At the WC level, F6NiSb [R-3] (remark: doubtful: it relaxed to a cell whose proportions differ from the given one's by over 8%) shows a density of states within about 0.2 eV of the Fermi level of 0.681 states/eV per atom, a spin polarisation near the Fermi level of -91.97 % and a largest spin moment on one atom of 1.351 μB. According to AM05, Ti (titanium) [Pm-3n] has a density of states within about 0.2 eV of the Fermi level of 2.427 states/eV per atom, a spin polarisation near the Fermi level of -14.19 % and a largest spin moment on one atom of 0.299 μB. According to GGA-PBEsol, intermetallic Ta2W3 [R-3m] has a density of states within about 0.2 eV of the Fermi level of 0.503 states/eV per atom. At the GGA-PBEsol level, the manganese nickel sulfide MnNiS2 [R-3m] shows a density of states within about 0.2 eV of the Fermi level of 0.903 states/eV per atom, a mean Fermi velocity of 2.100 10⁵ m/s, a spin polarisation near the Fermi level of -8.94 %, a largest spin moment on one atom of 1.952 μB and an orbital moment of the most magnetic element of 0.004 μB.